First-principles data

trigonal InGeO3 [P-31m, #162] | r²SCAN | energy of formation -1.67 eV/atom
cubic Pb2LuAl3O8 (lead lutetium aluminum oxide) [Pn-3m, #224] | r²SCAN | energy of formation -2.78 eV/atom
monoclinic Cs2NaTiF6 (cesium sodium titanium fluoride) [C2/m, #12] | r2SCAN+U | energy of formation -3.36 eV/atom
hexagonal Mo3Se2S4 [P-6m2, #187] | r2SCAN+rVV10 | energy of formation -0.89 eV/atom
Ti6O [P-31m] | r²SCAN | energy of formation -0.88 eV/atom
orthorhombic Na2CdCl4 (sodium cadmium chloride) [Pbam, #55] | r²SCAN | energy of formation -1.79 eV/atom
Ba4SiP4 [P-43n] | r2SCAN+rVV10 | energy of formation -1.21 eV/atom
AuGaO2 [P63/mmc] | r²SCAN | energy of formation -1.33 eV/atom
rhombohedral FeInF6 (iron indium fluoride) [R-3, #148] | r2SCAN+U | energy of formation -2.72 eV/atom
trigonal Y2Rh12Si7 (yttrium rhodium silicide) [P-3, #147] | r²SCAN | energy of formation -1.02 eV/atom
orthorhombic Ca3WN4 (calcium tungsten nitride) [Pnma, #62] | r²SCAN | energy of formation -1.27 eV/atom
trigonal LaPdSbO6 [P312, #149] | r²SCAN | energy of formation -1.91 eV/atom
triclinic ZnIn2Te2Se2 [P1, #1] | r2SCAN+rVV10 | energy of formation -0.59 eV/atom
orthorhombic SrAl2SiO3N2 [P2_12_12_1, #19] | r²SCAN | energy of formation -2.55 eV/atom
orthorhombic calcium zirconium hexafluoride (CaZrF6) [Cmme, #67] | r²SCAN | energy of formation -4.13 eV/atom
rhombohedral Ca2PI [R-3m, #166] | r2SCAN+rVV10 | energy of formation -1.65 eV/atom